Calculations on a shorted metal-ferroelectric-metal structure of Pca2_1 HfO2(001) with Zr-terminated ZrN(111) as top and bottom electrodes (8-cation-layer film, NaCl-type ZrN coherently strained to it, single domain, atomically abrupt interfaces, cubic fluorite as the polarization reference) with r2SCAN+rVV10 (remark: this method missed its lab check; the electrode is strained by up to 6.9%; includes any change in the interface's bonding) yield a change in the electron barrier on polarization switching (pointing away from the electrode minus toward it) of 0.49 eV and an effective screening length of 0.044 Å. With LDA on r2SCAN+rVV10 geometries, we obtain for the Cu/o-Hf0.5Zr0.5O2/Cu stack in short circuit ((001)-oriented Pca2_1 film, (110)-oriented metal) (8-cation-plane slab with ordered cations, fcc Cu epitaxially strained to the slab, atomically abrupt contacts, no domain walls, zero of polarization at cubic fluorite) (remark: the same calculation in r2SCAN+rVV10 missed its lab check; includes any change in the interface's bonding) a change in the electron barrier on polarization switching (pointing away from the electrode minus toward it) of -0.42 eV.